When KBa2BiO in P4/mmm is calculated with DFT-LDA (remark: doubtful: the gap is so narrow that the bands may be crossed or inverted), the calculated lowest direct bandgap is 0.099 eV. We ran rev-vdW-DF2 on monoclinic tin lead silicide Sn$_2$PbSi in C2, monoclinic and found that its DOS near E$_F$ (about ±0.2 eV) is 0.109 states/eV per atom. We ran HSE06 hybrid DFT on Sc2Ga2InN5 in Immm and found that its enthalpy of formation is -0.74 eV per atom. We ran HSE12s on monoclinic C$_3$GeSi$_2$SnTa in Cm, monoclinic and found that its calculated E$_g$ is 0.00 eV. When Ag2AuSbTe4 in I-42m is calculated with HISS (remark: doubtful), the calculated E$_g$ is 0.23 eV. We ran WC on tetragonal intermetallic Hf$_2$AuCu in P4/mmm, tetragonal and found that its volume is 17.8 A^3/atom. When trigonal AlAs$_2$Ga$_2$P in P3m1, trigonal is calculated with mBJ (remark: doubtful), the electron band mass is 0.13 m_0. When tetragonal BeCN$_2$ in I$\bar{4}$m2, tetragonal ((001)-plane biaxial strain: +1.5%) is calculated with optB86b-vdW, the volume is 9.7 A^3/atom.